Calculated properties

Compound  Symmetry  Theory  Result  measured
As2 Cu1 La2 O2 Zn1  #115  r²SCAN  C11 154 GPa; C12 49.2 GPa; C13 57.0 GPa; C33 84.5 GPa; C44 40.4 GPa; C66 49.9 GPa  -
Ba21 O5 Si2  #227  r²SCAN  average Bader volume of Ba 44.9 Å3; average Bader volume of Si 53.9 Å3; average Bader volume of O 16.4 Å3  -
Co1 P1 S1  #31  HSE06  computed Eg (direct) 1.89 eV; computed Eg (with SOC) 1.15 eV  Co1 P1 S1 (pyrite-type derivative, tetragonal): band gap 0.4 eV (298 K)
B3 H12 K1 Sr1  #33  r²SCAN  n-type DOS effective mass 4.0 mₑ; Nc at 300 K 2e+20 cm^-3; gap to the next-higher conduction band 0.00 eV; effective mass of holes 5.5 mₑ; valence-band density-of-states effective mass 5.9 mₑ; 300 K effective density of valence-band states NV 3.6e+20 cm^-3  -